crystal	space group	method	formation energy [eV/atom]
trigonal PbGe8C7	#156	r2SCAN+rVV10	0.81
orthorhombic YAg3Al2	#65	BEEF-vdW	-0.25